Cl8Li2ReTl (No. 2) was studied in r²SCAN+rVV10, where its valence band effective density of states N_v at room temperature equals 6.5e+19 per cm³, its ΔE to next VB (same spin) equals 1.37 eV and its E_VBM − E_VBM(opposite spin) equals 0.21 eV.
CrMg2O8V3 (No. 148) was studied in r²SCAN+U, where its valence band effective density of states N_v at room temperature equals 6.2e+20 per cm³, its ΔE to next VB (same spin) equals 0.19 eV and its E_VBM − E_VBM(opposite spin) equals 1.21 eV.
Within r²SCAN+U, manganochromite (manganese chromite) is found to have a valence band effective density of states N_v at room temperature of 1.2e+20 per cm³, a ΔE to next VB (same spin) of 0.00 eV and an E_VBM − E_VBM(opposite spin) of 0.09 eV.
Within r²SCAN+U, Fe2AlO2(BO3) (Pbam) is found to have a valence band effective density of states N_v at room temperature of 4.3e+20 per cm³, a ΔE to next VB (same spin) of 0.00 eV and an E_VBM − E_VBM(opposite spin) of 0.44 eV.
Cr2O6ScV (No. 146) was studied in r²SCAN+U, where its valence band effective density of states N_v at room temperature equals 1.2e+21 per cm³, its ΔE to next VB (same spin) equals 0.00 eV and its E_VBM − E_VBM(opposite spin) equals 1.01 eV.
Within r²SCAN+U, AsKO5V (No. 33) is found to have a valence band effective density of states N_v at room temperature of 3.8e+20 per cm³, a ΔE to next VB (same spin) of 0.00 eV and an E_VBM − E_VBM(opposite spin) of 1.53 eV.
Within r²SCAN+U, Cl8Na2PbU (No. 10) is found to have a valence band effective density of states N_v at room temperature of 1.1e+20 per cm³, a ΔE to next VB (same spin) of 0.23 eV and an E_VBM − E_VBM(opposite spin) of 0.04 eV.
Within r²SCAN+U, Bi3Mn2O14Sb3 (No. 166) is found to have a valence band effective density of states N_v at room temperature of 1.5e+20 per cm³, a ΔE to next VB (same spin) of 0.00 eV and an E_VBM − E_VBM(opposite spin) of 0.60 eV.